| compound | system | theory | remark | result |
|---|---|---|---|---|
| polar orthorhombic Hf0.5Zr0.5O2 with Ge substituting for 9.38% of the cations | zero pressure, one Zr15Hf14Ge3O64 SQS | r2SCAN meta-GGA | not checked against measurements | average high-frequency dielectric constant ε_∞ 4.79 |
| gaseous BCl2(acac)⁻ | doublet, anion of: (acetylacetonato)dichloroborane | ωB97X-D3(BJ) | - | minimum B–Cl distance between central atom and ligand 1.869 angstrom; longest B–Cl distance from the central atom to a ligand 1.929 angstrom; distance between the central B atom and a coordinating O atom 1.448 angstrom; angle subtended at B by two Cl atoms 108 °; smallest Cl–B–O valence angle 108 °; largest Cl–B–O bond angle 109 ° |
| SiMe3(OMe) adsorbed on W(110), with half a layer of O in threefold hollows (2×1) | molecular adsorbate, areal density 0.88 nm⁻² | r²SCAN+rVV10 | at best metastable, as a reacted form is lower in r2SCAN+rVV10 | slab deformation energy 0.13 eV; molecular deformation energy on adsorption 0.25 eV; interaction energy (E_int) of the distorted fragments, adsorbate and surface -1.23 eV; dispersion component of the adsorption energy from the nonlocal correlation functional -0.60 eV |
| Si-I | nearest-neighbor In_Si–In_Si pair, charge 0, atom: In with 3 Si at 2.49 to 2.50 Å and 1 In at 3.00 Å, part of the defect | r²SCAN ΔSCF | such values missed their lab check, which had only other elements; one k-point can split like atoms by about 0.3 eV; less sure, as charge may have moved towards the hole | In 3d XPS chemical shift vs. In on the Si site (q = -1) 0.97 eV; In 3d XPS shift due to final-state effects (referenced to indium substituting for silicon in the -1 charge state) -0.08 eV |